Computed values

compound & space group & case & theory & remark & result \\
\hline
monoclinic gallium sesquioxide & - & substitutional C impurity at the O site neighboring a substitutional Sn impurity at the Ga site & r2SCAN meta-GGA & C_O–Sn_Ga(+5) may not be converged & association energy ((C$_\text{O}$–Sn$_\text{Ga}$)$^{5+}$ formed from C$_\text{O}^{4+}$ + Sn$_\text{Ga}^{1+}$, isolated defects minus complex) -0.97 eV \\
Ag$_3$BiO$_3$ & #80 & Bi on the Ag site, at (0.03, 0.59, 0.12) on the 8b Wyckoff position & r2SCAN with HSE06 band edges & further charges may be stable & N$_{unpaired}$ (q = +2) 0.00; N$_{unpaired}$ (q = 0) 0.00; N$_{unpaired}$ (q = -1) 1; N$_{unpaired}$ (q = -2) 0.00 \\
SrAu$_4$Cd$_2$(110) surface & #139 & outermost layer Au, subsurface 2 Cd & r2SCAN meta-GGA & - & work function 4.39 eV \\
Ag10Si3S11 & P-1 & Al on Si's site, site 2i at 0.19 0.18 0.06, in the growth that favours it most & r2SCAN with HSE06 band edges & - & midgap formation energy 0.16 eV \\
bixbyite diindium trioxide & - & In-vacancy-assisted migration of In-site Sc, 3- charge state & r2SCAN meta-GGA & - & 3D migration barrier 2.23 eV; max. E$_{TS}$ over solute jumps 2.14 eV \\
2H-niobium(IV) sulfide & - & vacancy-mediated S self-diffusion, ion charge: -2, path: the easiest that leads in all three directions & r2SCAN+rVV10 on a learned potential's paths & - & energy barrier for 3D migration 3.01 eV \\
bridgmanite (magnesium metasilicate) & #62 & H interstitial defect & DD-RSH-CAM & - & (1+/1-) charge transition level above the VBM 7.36 eV; (1+/1-) charge transition level below the CBM 2.52 eV \\
Sr$_5$In$_2$Bi$_6$(120) surface & #55 & outermost layer Sr, subsurface SrBi & r2SCAN+rVV10 & - & work function 3.29 eV \\
TaI$_2$Cl$_3$ & #2 & Cl self-interstitial & r2SCAN+rVV10 with HSE06 band edges & - & zero-phonon energy for hole capture at a centre of charge -1 1.62 eV; lattice reorganization energy λ (h⁺ capture, initial q = -1) 0.31 eV; avg. phonon energy (h⁺ capture at q = -1) 23 meV; lower bound on the electron–phonon coupling strength (Huang–Rhys S) for hole capture at defect charge -1 13.8; classical barrier ΔE$_b$ for non-radiative hole capture in the -1 charge state 1.38 eV; photoluminescence peak energy for radiative recombination of a valence-band hole with the defect in charge state -1 1.31 eV \\
CaBi$_2$O$_6$(10$\bar{1}$1) surface & #162 & outermost layer O, subsurface O and Bi & r2SCAN meta-GGA & - & change in distance of the outermost O atoms from the slab midplane on relaxation -0.05 Å \\
C & Fd-3m & N on C's site next to S on C's site & r2SCAN meta-GGA & N_C–S_C(-1) has rearranged away from the named sites & (1+/1-) charge transition level above the VBM 3.48 eV \\
CdZnTe$_2$ & #156 & Zn on the Cd site, in the growth limit that most favours this defect & r2SCAN+rVV10 with HSE06 band edges & - & formation energy in the 0 charge state with the Fermi level at the valence band maximum -0.06 eV \\